DFT results

| formula | space group | case | method | remark | result |
|---|---|---|---|---|---|
| a-In–Ga–Zn–O with cation ratio In:Ga:Zn = 2:1:1 | - | 99 O atoms, defect-free, melt-quenched sample 4 | r²SCAN | not checked against measurements; a learned potential made the glass | mean initial-state O 1s binding-energy shift (of the 7 bonded to 3 In, relative to the mean of all) -0.29 eV; mean initial-state O 1s binding-energy shift (of the 8 bonded to 3 In and 1 Ga, relative to the mean of all) 0.03 eV; mean initial-state O 1s binding-energy shift (of the 5 bonded to 3 In and 1 Zn, relative to the mean of all) -0.04 eV; mean initial-state O 1s binding-energy shift (of the 7 bonded to 4 In, relative to the mean of all) -0.02 eV; mean initial-state O 1s binding-energy shift (of the 6 bonded to 1 In and 2 Ga, relative to the mean of all) -0.12 eV; mean initial-state O 1s binding-energy shift (of the 3 bonded to 1 In, 2 Ga and 1 Zn, relative to the mean of all) 0.68 eV |
| exchange reaction MoO₂F₂(g) + SiH₂Cl₂(g) → MoO₂ClF(g) + SiH₂ClF(g) | - | - | ωB97X-D3(BJ) | - | Mo-F distance (reacting bond in the first reactant) 1.84 Å; Mo-F Mayer bond order (reacting bond in the first reactant) 0.82; Hirshfeld charge on the Mo in the first reactant 1.10 e; Si-Cl distance (reacting bond in the second reactant) 2.04 Å; Si-Cl Mayer bond order (reacting bond in the second reactant) 1.18; Hirshfeld charge on the Si in the second reactant 0.35 e |
| gaseous Ge2H6 | - | name: digermane | B2GP-PLYP-D3(BJ)//ωB97X-D3(BJ) | not checked against measurements | adiabatic ionization energy 9.23 eV |
| gas-phase reaction Ta(NEt)Cl3 → Ta(NEt)Cl2 + Cl | - | - | ωB97M-V//PBE0-D3(BJ) | - | bond dissociation enthalpy at 298 K 470.7 kJ/mol; Gibbs energy of reaction at 298 K and 1 bar 428 kJ/mol; Gibbs energy of reaction at 500 K and 1 bar 399 kJ/mol; Gibbs energy of reaction at 700 K and 1 bar 370 kJ/mol |
| amorphous Si₃N₄ (NH₂: 4.3 nm⁻², NH: 4.3 nm⁻²) | - | C atom (in C9H10O2Ru; bonded to 2 H, C and Ru) of reacted RuCpEt(CO)2 (inserted into a surface Si-N bond), adsorption density 0.86 nm⁻² | PBEsol ΔSCF on r²SCAN+rVV10 geometries | not checked against measurements; one small patch, and a learned potential made the glass; the surface is metastable, as it has a lower form; other products may be lower | core-level C 1s binding-energy shift (relative to C bonded to 2 H, C and Ru in gaseous RuCpEt(CO)2) -2.07 eV |
| a-CaSi | - | quenched from the melt | GGA-PBEsol | a learned potential made the glass | density of states at the Fermi level 0.33 states/(eV atom); energy above the Cmcm crystal 0.205 eV/atom |
| gas-phase reaction As(OiPr)3 → As(OH)(OiPr)2 + propene | - | - | transition-state theory on ωB97M(2)//PBE0-D3(BJ) | not checked against measurements | log10 of the high-pressure rate constant in s⁻¹ (200 °C) -13.4; log10 of the high-pressure rate constant in s⁻¹ (300 °C) -8.6; log10 of the high-pressure rate constant in s⁻¹ (400 °C) -5.2 |
| amorphous InGaZnO₄ | - | O atom (bonded to 1 In and 3 Zn; 3.15 Å from the defect) at interstitial H (charge -1; as H on metal; nearest metals Zn at 1.7 Å, Zn at 1.7 Å, Ga at 2.8 Å, Zn at 3.4 Å and Ga at 3.5 Å) | LAK on r²SCAN geometries | such values missed their lab check; a learned potential made the glass; usually not the lowest form at this charge; includes a lasting rearrangement of the glass | quadrupole coupling C_Q of ¹⁷O -2.55 MHz |
| N on O's site in amorphous Ga2O3 | - | at an O site originally bonded to Ga at 1.86 Å, Ga at 1.94 Å, Ga at 2.05 Å, Ga at 2.08 Å, Fermi level at the conduction band minimum, against ½N2 and ½O2 | HSE06 | a learned potential made the glass; not checked against measurements, and a related check on crystals missed; one site in one model | formation energy (charge +1) 5.82 eV; formation energy (charge -1) 3.07 eV |
| α-cristobalite SiO2(101) with 4.9 single silanols per nm² | - | band of the skeletal bend at CH bonded to two C and Hf (the lower in wavenumber of 2 such; 2 modes per cell) at the reacting site before the step O-Hf(C5H5)(NMe2)2* → O-HfH(C5H5)(NMe2)* + MeN=CH2 (earlier: HfCp(NMe2)3 binds at O-H and loses NMe2 as HNMe2), 1.6 nm² cell | rev-vdW-DF2 | not checked against measurements | infrared intensity (per cell, field normal to the surface) 0.3 km/mol |
| elementary step cyclo[CH(SiCl₃)CHCHCHCH]_ads → Cp_ads + SiCl₃_ads at the nickel/silicon-terminated NiSi(111) surface | - | - | RPBE//rev-vdW-DF2 | - | activation barrier from the adsorbed reactant 1.46 eV; energy of the transition state relative to the gas-phase reactant 0.91 eV |
| Ru | P63/mmc | (1 1 -2 14) surface, unreconstructed, vicinal to (0001) | LDA on rescaled PBEsol geometries | not checked against measurements | surface energy 3.57 J/m2 |
| COOH adsorbed on Mo/Si-terminated tetragonal MoSi2(110) | - | - | rev-vdW-DF2 | - | shortest bond from adsorbate O to surface Si 1.83 Å; shortest bond from adsorbate C to surface Mo 2.15 Å; longest O-C bond length within the adsorbate 1.34 Å; O-H bond length within the adsorbate 0.98 Å |
| bare molybdenum(110) | - | bis(ethylcyclopentadienyl)ruthenium adsorbed on a full inhibitor layer of butylphosphonic acid (bound by BuPO3H2 → PC4H10O3* + ½ H2; 5.9 per nm²), lateral cell area 1.54 nm², under 10 Pa of gas | transition-state theory on rev-vdW-DF2//r²SCAN+rVV10 | not checked against measurements; with estimated vibrations | log10 of the equilibrium fractional coverage by the intact molecule, ignoring reactions (250 °C) -10.9 |
| reaction in water with reactants H₃PO₄ and Si(OH)(OSiH₃)₃ and products Si(OH)(OSiH₃)₂(OP(O)(OH)₂) and SiH₃(OH) | - | undissociated solutes at 1 mol L⁻¹ in pure water, no explicit solvent molecules | PBE0-D3(BJ)/SMD//B3LYP-D4 | checked against only a few measurements | Gibbs energy of reaction at 25 °C 8.6 kJ/mol |
| aqueous cleavage of the Si-H bond of Si(NH2)3-H (a cluster model of hydrogen-rich nitride or polysilazane) by OH⁻ | - | 3 added explicit waters, c(etchant) = 1 mol/L, associative path instead of the lowest path located | PBE0-D3(BJ)/SMD//B3LYP-D4 | this method missed its lab check | Gibbs energy barrier at 25 °C (largest rise from the reactants or any minimum reached first) 62.5 kJ/mol |
| PO adsorbed on Al-terminated Al3Ta(110) | - | - | optB88-vdW//rev-vdW-DF2 | the same calculation in rev-vdW-DF2 missed its lab check | formation energy (against H2O(g), PH3(g) and H2(g)) -1.11 eV |
| SiOC(CH₃)(CHC(CH₃)(O)) on Ir(211) | - | - | rev-vdW-DF2 | this method missed its lab check | formation energy (against CH4(g), H2O(g), SiH4(g) and H2(g)) 0.51 eV |
| a parallel bilayer of InSe in AbbA BccB stacking | - | under a vertical pressure of 1 GPa, sites lettered from the bottom, anions in capitals | rev-vdW-DF2 with spin-orbit coupling | not checked against measurements | valence band maximum relative to the vacuum above (at 0.19 of the way from Γ to K) -5.754 eV; share of the valence band maximum on layer 1 from the bottom 50 %; share of the valence band maximum on layer 2 from the bottom 50 %; conduction band minimum relative to the vacuum above (at Γ) -4.886 eV; share of the conduction band minimum on layer 1 from the bottom 47 %; share of the conduction band minimum on layer 2 from the bottom 53 % |
| Si | Fd-3m | interstitial Zn at the 30° Shockley partial, Burgers vector 1/6⟨112⟩, line along ⟨110⟩, glide plane (111), core structure: glide set, with its core atoms paired along the line, one defect per 15.4 Å of line | r²SCAN | this method missed its lab check | binding energy to the dislocation (positive if they attract, Fermi level 0.14 eV above the valence band) 1.04 eV; binding energy to the dislocation (positive if they attract, Fermi level 0.73 eV above the valence band) 1.30 eV |
| reaction Rh(cod)(Cp)* → Rh(Cp)* + cod* on Rh(111) precovered with 3.8 NH per nm² | - | 1.57 nm² cell, cod: 1,5-cyclooctadiene | r²SCAN+rVV10//rev-vdW-DF2 | the same calculation in rev-vdW-DF2 missed its lab check on clean surfaces' barriers; the energy of spin polarization is rev-vdW-DF2's; DFT didn't follow the whole path; the slab's lower magnetic state isn't used | activation barrier from the adsorbed reactant 1.85 eV; energy of the transition state relative to the gas-phase reactant 0.62 eV |
| a-In–Ga–Zn–O with cation ratio In:Ga:Zn = 5:1:3 | - | O atom (bonded to 3 In and 1 Ga; 3.25 Å from the defect) at interstitial H (charge -1; as a hydroxyl; nearest metals Ga at 2.4 Å, Ga at 2.5 Å, In at 2.6 Å, Zn at 3.0 Å and In at 3.1 Å) | r²SCAN | such values missed their lab check; a learned potential made the glass; it may ionize in a larger cell; metals trap two of the electrons, and in HSE06 such forms are almost never as stable as charge +1; includes a lasting rearrangement of the glass | quadrupole coupling C_Q of ¹⁷O 2.65 MHz; field-gradient asymmetry η 0.41 |
| Co substitutionals on Ti sites at the (011) TB in C54 TiSi₂ | - | 0.88 solute atoms nm⁻², cell setting with a shortest and c longest | PBEsol + Landauer transport | the same calculation in r2SCAN missed its lab check on pure metals' clean boundaries; the solute hardly binds there; the solute's site lies off the boundary plane; may not be converged | specific resistance added to the clean boundary's 0.578 fΩ m²; specific resistance 1.36 fΩ m²; mean electron reflection probability 45.4 %; Landauer conductance per area 0.3337 ×10¹⁵ S/m² |
| wurtzite AlN doped with 12.5% Sc on the cation sites | - | zero stress, single Al₄₂Sc₆N₄₈ SQS, lowest-energy unconstrained switching path found, 48 f.u. reversed | r²SCAN+rVV10 | - | volume per cation site (at the transition state) 22.00 Å³; c/a ratio (at the transition state) 1.596; theoretical band gap (at the transition state) 4.07 eV |
| wurtzite GaN doped with 8.33% B on the cation sites | - | (0001) epitaxial film, biaxial strain of +2%, alloy modelled by one Ga₄₄B₄N₄₈ SQS, spatially uniform P reversal passing through hexagonal BN-like layers | LDA | the same calculation in r2SCAN+rVV10 missed its lab check; real films switch at far lower fields | intrinsic coercive field from the path's steepest slope (forward) 37.7 MV/cm; intrinsic coercive field from the path's steepest slope (backward) 37.9 MV/cm |
| gas-phase conversion of MoOF₄ to MoO(CH₃O)F₃ via protonolysis by CH₃OH with release of HF | - | - | transition-state theory with Eckart tunneling on r²SCAN-D4//ωB97X-D3(BJ) | the same calculation in ωB97M-V missed its lab check on rates | log10 of the rate constant in cm³ molecule⁻¹ s⁻¹ (100 °C, high-pressure limit) -14.1; log10 of the rate constant in cm³ molecule⁻¹ s⁻¹ (200 °C, high-pressure limit) -14.1; log10 of the rate constant in cm³ molecule⁻¹ s⁻¹ (300 °C, high-pressure limit) -14.0; log10 of the rate constant in cm³ molecule⁻¹ s⁻¹ (400 °C, high-pressure limit) -13.9 |
| Al₅Mo | R3̄c, No. 167 | site-exchange disorder, degree of long-range order η = 0.74, 1 for perfect order, 0 for a random alloy | LDA on PBEsol geometries | - | density of states at the Fermi level 0.34 states/(eV atom); energy above the perfect crystal 0.077 eV/atom |
| Cr(CO)₆(s) | - | molecular solid, space group: Pnma, formula units per primitive cell: 4 | r²SCAN+rVV10//rev-vdW-DF2 | the same calculation in rev-vdW-DF2 missed its lab check on differences between like compounds; melting and decomposition are ignored | log10 of the vapor pressure in Pa (-50 °C) -3.6; log10 of the vapor pressure in Pa (0 °C) -0.2; log10 of the vapor pressure in Pa (25 °C) 1.1; log10 of the vapor pressure in Pa (50 °C) 2.2; sublimation temperature at a vapor pressure of 1 Torr 322 K |
| a-Ga-Zn-O (cation ratio Ga:Zn = 1:5) | - | Zn atom (bonded to 4 O; 3.21 Å from the defect) at interstitial H (charge -1; as H on metal; nearest metals Zn at 1.6 Å, Zn at 1.7 Å, Zn at 3.2 Å, Zn at 3.2 Å and Zn at 3.2 Å) | r²SCAN | such values missed their lab check; a learned potential made the glass; usually not the lowest form at this charge | quadrupole coupling C_Q of ⁶⁷Zn 19.3 MHz; field-gradient asymmetry η 0.83 |
| gas-phase ion-pair formation e⁻ + MoO2Cl(NMe2) → MoO2(NMe2)⁺ + Cl⁻ + e⁻ | - | - | r²SCAN-D4//ωB97X-D3(BJ) | not checked against measurements | thermochemical threshold energy at 0 K 8.76 eV |
| elementary step TiBr₄(ads) + H(ads) → TiBr₃(ads) + HBr(ads) on the Al-terminated (110) surface of Al₃Ti | - | - | RPBE//rev-vdW-DF2 | the program warned about an electronic state; only an estimate, as no saddle converged | activation barrier from the separately adsorbed reactants 1.40 eV |
| interstitial B at the Σ3 (111)[1-10] symmetric tilt grain boundary in CsCl-type NiAl | - | 1.76 solute atoms per nm² | GGA-PBEsol | not checked against measurements | segregation energy from the same sort of site in bulk NiAl (negative if bound) (most stable site) -1.46 eV |